Simulation summary

| formula | space group | case | functional | remark | result |
|---|---|---|---|---|---|
| SrBi2O4 | R-3m | +4.5% uniaxial strain along [11-20], other dimensions held | r2SCAN+D3(BJ) | - | energy relative to the unstrained cell 13.74 meV/atom; uniaxial stress, positive in tension 4.900 GPa |
| BaCaSi4 | C2221 | - | DFT (LDA) | doubtful: it includes the strain energy of another functional's geometry | energy of mixing from BaSi2 and CaSi2 in the P4332 structure 8.449 meV/atom |